corundum-type Mg4Ta2O9 (space group P-3c1) | PBEsol | CBM effective mass: 1.11 mₑ